First-principles data

hafnium manganese boride HfMnB4 (space group Cmmm) by DFT-r2SCAN => formation energy -0.7 eV per atom
Sr3Nb4O8Te (space group P2_1/m) by DFT-r2SCAN => formation energy -2.8 eV per atom
YThB5 (space group P-1), no spin by DFT-r2SCAN => formation energy -0.6 eV per atom
ruthenium titanium germanide Ru2TiGe (space group P4/mmm) by r²SCAN+rVV10 => formation energy -0.6 eV per atom
hafnium tantalum iron antimonide HfTa6Fe8Sb7 (space group R3) by DFT-r2SCAN => formation energy -0.1 eV per atom
SiB2O5 (space group Pbam) by DFT-r2SCAN => formation energy -2.6 eV per atom
HfTeO5 (space group C2/c) by DFT-r2SCAN => formation energy -2.2 eV per atom
K-Sn-Bi compound KSnBi (space group P6_3mc) by DFT-r2SCAN => formation energy -0.4 eV per atom